Simulation summary

DFT-r2SCAN predicts that Al2B5N6P in R3m (+3% biaxial strain in the (0001) plane) has a theoretical minimum direct band gap of 1.516 eV. DFT-r2SCAN predicts that LuCu4In in F-43m has a lowest optical phonon frequency at Γ (imaginary shown as negative) of 111.0 1/cm. SevenNet-0 (machine-learned potential) predicts that Sr₃GaPO₃ in P6₃/mmc (remark: without LO-TO splitting) has a top zone-centre optical mode of 680 1/cm. DFT-r2SCAN predicts that BiO₂ in C2/c (+3% strain along [001], no Poisson relaxation) has a total (electronic + ionic) dielectric constant of 27.5. PET-MAD-S 1.6 (machine-learned potential) gives cubic CaTiO3 in Pm-3m a lowest optical phonon frequency at Γ (imaginary shown as negative) of -127.3 1/cm. DFT-PBEsol gives Mn₂FeGa in F4̄3m ((001) biaxial strain, ε = -1%) (remark: doubtful; without LO-TO splitting) a top zone-centre optical mode of 286 1/cm. mBEEF gives LaInSe₂ in Amm2 (remark: doubtful: the gap is so narrow that the bands may be inverted) an orientationally averaged effective hole mass (harmonic average) of 0.315 m₀. GAM predicts that Cr₇Ge in Pm3̄ ((001) biaxial strain, ε = +1%) has an electronic density of states near the Fermi level (within about 0.2 eV) of 0.959 states/eV per atom, an elastic strain energy of 3.135 meV/atom and a direction-averaged in-plane stress σip (positive for tension) of 5.446 GPa.